Formula & Functional & Decimal logarithm of the dark-current density J$_{d}$ [A/cm²] \\
\hline
Te–Al complex in a silicon layer with a thickness of 3 µm and a doping concentration of 1.5×10^15 cm^-3 & drift-diffusion with capture rates from HSE06-corrected PBE levels and PBE couplings & -21.6 \\